* Ti-Al compound TiAl in P4/mmm, no. 123, bound Ar–vacancy pair, with the vacancy on the Ti site,, Ar next to 4 Ti and 8 Al, including the vacancy's formation, Ar taken from Ar gas, removed Ti referred to the pure element: r²SCAN+rVV10 on rescaled r²SCAN geometries (remark: not checked against measurements; run without spin, though r2SCAN would give the crystal moments) solution energy without ZPE correction 6.26 eV, solution energy including r2SCAN zero-point energy 6.29 eV
* Rh(CH2CHCH2)(CO)2 on CH2CHCH2/Rh(211) at a precoverage of 1.9 CH2CHCH2/nm², 1.07 nm² cell: optB88-vdW//rev-vdW-DF2 (remark: the same calculation in rev-vdW-DF2 missed its lab check on clean surfaces; the layer rearranges into a higher form than its reference, and a lower one may exist) adsorption energy, with more negative values meaning stronger binding -3.51 eV, change in E_ads with respect to the pristine surface (positive = less strongly bound) 0.66 eV
* short-circuited TiN(111)/HfO2(001)/TiN(111) capacitor with a polar Pca2_1 film and N-terminated electrodes, 8 cation planes thick, rock-salt TiN strained to fit the film, abrupt single-domain model, polarization counted from cubic fluorite, at the interface that the polarization points away from: r²SCAN+rVV10 (remark: not checked against measurements; an electrode reconstructed; the film reconstructed here) O(film)–Ti(electrode) contacts per unit interface area 8.9 per nm², d_min(O_film–Ti_electrode) 1.82 Å, average contact length d_avg from oxygen in the film to titanium in the electrode 1.99 Å, Hf(film)–N(electrode) contacts per unit interface area 1.3 per nm², d_min(Hf_film–N_electrode) 2.16 Å, average contact length d_avg from hafnium in the film to nitrogen in the electrode 2.16 Å
* amorphous In-Ga-Zn oxide (In:Ga:Zn = 2:1:1), O atom (neighbours Ga at 1.80 Å (which has 4 O), In at 2.09 Å (6 O), In at 2.19 Å (5 O)), defect-free, quenched sample 7, 1 eV broadening, energy scale calibrated to ZnO's measured peak: LAK with a full core hole on r²SCAN geometries (remark: not checked against measurements; a learned potential made the glass) X-ray absorption cross-section σ at O K-edge peak 1 of 3 1.06 Mb, maximum cross-section σ_max of O K-edge absorption peak 2 of 3 0.67 Mb, σ_peak (O K-edge XAS, peak 3 of 3) 0.67 Mb
* the reaction WF6* + AlH3* → WF5* + AlH3F* on W(110): harmonic transition-state theory on optB88-vdW//rev-vdW-DF2 (remark: the same calculation in rev-vdW-DF2 missed its lab check on barriers; the path may rise further; only an estimate, as no saddle converged) log10 of the reverse rate constant in s⁻¹ at 300 °C, per site at unit coverages -12.9
* TiSi2 (titanium silicide) in Cmcm, no. 63, bound Br–vacancy pair, with the vacancy on the Ti site,, Br next to 8 Si, including the vacancy's formation, Br taken from Br2 gas, removed Ti referred to the pure element: r²SCAN+rVV10 on rescaled r²SCAN geometries (remark: not checked against measurements) solution energy without ZPE correction 7.07 eV, solution energy including r2SCAN zero-point energy 7.09 eV
* amorphous oxide with a metal composition of In:Ga:Zn = 2:3:1, Ga atom (bonded to 4 O; 2.53 Å from the defect) at interstitial H (charge -1; as H on metal; nearest metals Ga at 1.5 Å, Ga at 2.5 Å, Ga at 2.7 Å, In at 2.9 Å and In at 3.2 Å): LAK on r²SCAN geometries (remark: such values missed their lab check; a learned potential made the glass; usually not the lowest form at this charge) ⁷¹Ga quadrupole coupling constant (C_Q) -22.5 MHz
* elementary step HCOOH* ⟶ CHOH* + O* on a Ru(10-15) surface precovered with 2,4-dimethylpentadienyl (C7H11) at 1.2 nm⁻², 1.69 nm² cell, dmpd: 2,4-dimethylpentadienyl: optB88-vdW//rev-vdW-DF2 (remark: the same calculation in rev-vdW-DF2 missed its lab check on clean surfaces' barriers; any barrier to entering the layer is left out) transition-state energy relative to the gas-phase reactant -0.49 eV